DFT results

r²SCAN run on Sr2PtZnN in No. 123 finished: lattice constant a = 5.415 Å, lattice constant c = 3.850 Å, density = 6.614 g/cm³, mean distance to the nearest neighbour = 2.518 Å, mean distance from Pt to its 2 nearest neighbours = 1.925 Å
r²SCAN run on Mg2Zn3Te5 in No. 119 finished: lattice constant a = 4.408 Å, lattice constant c = 31.50 Å, density = 4.789 g/cm³, mean distance to the nearest neighbour = 2.688 Å